Calculated properties

trigonal GaAlBP$_{3}$ [P3m1, trigonal], -0.75% biaxial strain in the (0001) plane; DSH; calculated smallest direct gap 1.962 eV
orthorhombic Cd$_{3}$Hg$_{2}$S$_{4}$Te [Imm2, orthorhombic]; Stillinger-Weber (force field) (remark: without LO-TO splitting); highest zone-center phonon frequency 374 cm⁻¹